First-principles data

Within r2SCAN on r2SCAN+rVV10 geometries, an unsupported (001) nanosheet comprising 6 cationic layers of orthorhombic Pca21-Hf0.5Zr0.5O2 ([001] polar axis, layer-by-layer Hf/Zr ordering, HF adsorption on both faces (1 per face per 26 Å²), faces assigned by as-cut polarity) (remark: not checked against measurements; the film left that phase as it relaxed, and what it became depends on the search; rough, as the bare film leaves this phase) is found to have a ΔE per adsorbed HF with respect to the clean film (negative when adsorption is favored) of -1.897 eV.
Within r2SCAN+rVV10, a free-standing (010) film of 2 cation layers cut from polar orthorhombic (Pca21) ZrO2 (polar axis c, with 2 H2O taken up on each face per 27 Å² cell) (remark: this method missed its lab check; rough, as the bare film leaves this phase) is found to have a ΔE per adsorbed H2O with respect to the clean film (negative when adsorption is favored) of -1.381 eV.